Computed values

| compound | symmetry | system | theory | remark | result |
|---|---|---|---|---|---|
| monoclinic Mg2Hg2Se2TeS | Pm, No. 6 | - | r²SCAN | - | average electron effective mass 0.09 m_0 |
| rhombohedral BaSrF4 | R-3m, No. 166 | - | HSE06@PBE | - | theoretical direct band gap 8.638 eV |
| monoclinic MgZn2CdO4 | Pm, No. 6 | - | GGA-PBE | doubtful: it includes the strain energy of another functional's geometry | formation energy -1.59 eV/atom |
| monoclinic Ga3Al2As5 | Cm, No. 8 | - | PET-OMAD-S (machine-learned potential) | - | average volume per atom 22.8 Å^3/atom |
| monoclinic In4GaAs2Sb3 | Cm, No. 8 | point defect V_In^× (site 4 of 4), 30-atom cell, from the pure elements | vdW-DF-cx | doubtful: it includes the strain energy of another functional's geometry | formation energy 1.76 eV |
| Al5P2As3 | R3m | Pb substituting for Al (site 2 of 5), 1 in 20 | r²SCAN | doubtful: the moment doesn't fit the electron count, so bands are partly filled on this k-mesh | total spin moment m_s of the cell 0.726 μ_B; maximum local spin moment 0.075 μ_B |
| monoclinic Pt4SSe7 | Pm, No. 6 | - | PBE+D3(BJ) | - | formation energy -0.39 eV/atom |
| triclinic Cu2InAlO4 | P-1, No. 2 | point defect Ge_Al, 1 in 4 | MACE-MPA-0+D3(BJ) (machine-learned potential) | - | ΔE_sub 3.63 eV |
| Al4As2PSb | Pm | - | PET-OMAD-S (machine-learned potential) | - | average volume per atom 23.6 Å^3/atom |
| monoclinic aluminium trichloride (AlCl3) | C2/m, No. 12 | - | HSE06@PBE | - | theoretical band gap 6.59 eV |
| rhombohedral TiSiC2(11-20) slab | R3m, No. 160 | 9.5 Å film | GGA-PBEsol | - | surface formation energy 2.08 J/m² |
| rhombohedral InSbSeTe2 | R3m, No. 160 | isolated sheet, 1 layer | vdW-DF-C09 | - | energy of cleavage 0.44 J/m² |